DFT results

[r2SCAN] HfZrN2 in P63/mmc: density = 10.40 g/cm³, energy above the convex hull of competing phases = -34 meV atom⁻¹, E_coh = 7.38 eV/atom, Fermi-level density of states = 0.06 per eV per atom
[r2SCAN] In₃Te₂S₂ in C2/m: density = 5.89 g/cm³, energy above the convex hull of competing phases = 100 meV atom⁻¹, E_coh = 3.02 eV/atom, Fermi-level density of states = 0.23 per eV per atom
[r2SCAN] manganese tin antimonide MnSnSb in Fmmm: density = 7.52 g/cm³, energy above the convex hull of competing phases = 174 meV atom⁻¹, E_coh = 2.97 eV/atom, Fermi-level density of states = 0.49 per eV per atom
[r2SCAN] Ba2ZnS3 in Cmc21, no spin: density = 3.75 g/cm³, E_coh = 4.18 eV/atom [observed: Ba2ZnS3 (orthorhombic, Pnma): density 4.52 g/cm³ (calculated from lattice parameters)]
[r2SCAN+rVV10] CuCd2GaTe4 in I-42m: density = 5.88 g/cm³, energy above the convex hull of competing phases = 24 meV atom⁻¹, E_coh = 2.86 eV/atom
[r2SCAN+U] radium calcium chromium fluoride RaCaCrF₇ in P2₁/c: density = 5.09 g/cm³, energy above the convex hull of competing phases = 33 meV atom⁻¹
[r2SCAN] TmZnAsO in P4/nmm: density = 8.13 g/cm³, energy above the convex hull of competing phases = -4 meV atom⁻¹
[r2SCAN] FeZn₂ intermetallic in I4/mmm: density = 7.91 g/cm³, energy above the convex hull of competing phases = 12 meV atom⁻¹, E_coh = 2.54 eV/atom, Fermi-level density of states = 0.38 per eV per atom
[r2SCAN] magnesium aluminum sulfide MgAl₂S₄ in Pnma: density = 2.55 g/cm³, energy above the convex hull of competing phases = -31 meV atom⁻¹, E_coh = 4.36 eV/atom
[r2SCAN] Ho2O2S in P-3m1: density = 8.13 g/cm³, energy above the convex hull of competing phases = -109 meV atom⁻¹ [observed: density 8.02 g/cm³ (X-ray)]
[r2SCAN] magnesium iron aluminum germanide Mg₃FeAl₃Ge₂ in P6̄2m: density = 3.92 g/cm³, energy above the convex hull of competing phases = 151 meV atom⁻¹, E_coh = 3.27 eV/atom, Fermi-level density of states = 0.14 per eV per atom
[r2SCAN] barium carbide BaC₆ in P6₃/mmc: density = 4.07 g/cm³, energy above the convex hull of competing phases = -27 meV atom⁻¹, E_coh = 6.96 eV/atom, Fermi-level density of states = 0.21 per eV per atom
[r2SCAN] Fe3Si in Pm-3m: density = 6.98 g/cm³, energy above the convex hull of competing phases = 14 meV atom⁻¹, E_coh = 4.87 eV/atom, Fermi-level density of states = 0.48 per eV per atom [observed: Fe3Si (Fm-3m): density 7.191 g/cm³ (single crystal, 293 K)]
[r2SCAN] cerium iron boride Ce₄Fe₃B₆ in R3̄m: density = 7.34 g/cm³, energy above the convex hull of competing phases = 18 meV atom⁻¹, E_coh = 5.53 eV/atom, Fermi-level density of states = 0.64 per eV per atom
[r2SCAN+rVV10] strontium magnesium germanide Sr₃Mg₄Ge₄ in Immm: density = 4.09 g/cm³, energy above the convex hull of competing phases = 10 meV atom⁻¹, E_coh = 3.26 eV/atom, Fermi-level density of states = 0.10 per eV per atom
[r2SCAN] Pr₃O₄I in Cmcm: density = 6.11 g/cm³, energy above the convex hull of competing phases = -9 meV atom⁻¹
[r2SCAN+rVV10] strontium tin telluride SrSn₃Te₄ in R3̄m: density = 5.95 g/cm³, energy above the convex hull of competing phases = 38 meV atom⁻¹, E_coh = 3.48 eV/atom
[r2SCAN] In₅P₃S₃ in Pmm2: density = 4.31 g/cm³, energy above the convex hull of competing phases = 31 meV atom⁻¹, E_coh = 3.34 eV/atom
[r2SCAN] tantalum germanide Ta₅Ge₃ in I4/mcm: density = 14.15 g/cm³, energy above the convex hull of competing phases = 21 meV atom⁻¹, E_coh = 6.82 eV/atom, Fermi-level density of states = 0.41 per eV per atom
[r2SCAN] titanium molybdenum boride Ti₂MoB₆ in P6/mmm: density = 5.53 g/cm³, energy above the convex hull of competing phases = 44 meV atom⁻¹, E_coh = 6.62 eV/atom, Fermi-level density of states = 0.23 per eV per atom
[r2SCAN] Sc₄TaRu₅ intermetallic in P4/mmm: density = 8.90 g/cm³, energy above the convex hull of competing phases = 18 meV atom⁻¹, E_coh = 6.18 eV/atom, Fermi-level density of states = 0.49 per eV per atom
[r2SCAN] vanadium palladium nitride V₂PdN in P6₃/mmc: density = 8.01 g/cm³, energy above the convex hull of competing phases = 61 meV atom⁻¹, E_coh = 5.36 eV/atom, Fermi-level density of states = 0.64 per eV per atom
[r2SCAN] Mg2Al3CrS8 in R-3m: density = 2.76 g/cm³, energy above the convex hull of competing phases = 12 meV atom⁻¹, E_coh = 4.30 eV/atom
[r2SCAN+rVV10] sodium tantalum nitride NaTaN₂ in Fd3̄m: density = 8.50 g/cm³, energy above the convex hull of competing phases = 60 meV atom⁻¹, E_coh = 5.87 eV/atom